Calculated properties

Crystal & Case & Theory & Remark & Result \\
\hline
gas-phase dissociative ionization e⁻ + WO2(OEt)2 → WO2(OEt)⁺ + OEt + 2 e⁻ & - & PBE0-D3(BJ)//ωB97X-D3(BJ) & not checked against measurements; a structure keeps a stray imaginary mode & thermochemical threshold energy at 0 K 13.08 eV \\
zinc blende Ge$_{0.5}$Si$_{0.5}$ & $\mathrm{Fe_{i}}$ & hybrid DFT (HSE06) & - & distance from the Fe atom to its nearest neighbour, Si (charge +1) 2.43 Å; distance from the Fe atom to its nearest neighbour, Si (charge 0) 2.37 Å \\